DFT results

With r2SCAN+DMFT at 600 K with U = 0.1 eV, J = 0 eV and a fixed double counting, paramagnetic, from the conductivity under 0.5 eV, we obtain for rhombohedral MnCo2Al4 in R-3m (u: 0.1, j: 0.0, double counting: fixed, kelvin: 600, wavelength: 365) a plasma energy of the conductivity under 0.5 eV by DMFT of 4.43 eV.